Task: estimate the r²SCAN result for La3Cu4Ga4 [Immm].
Answer: states at the Fermi level per eV per atom of its element (La 5d) 1.12, states at the Fermi level per eV per atom of its element (La 4f) 0.12, states at the Fermi level per eV per atom of its element (Cu 3d) 0.14, states at the Fermi level per eV per atom of its element (Ga 4s) 0.030 and states at the Fermi level per eV per atom of its element (Ga 4p) 0.78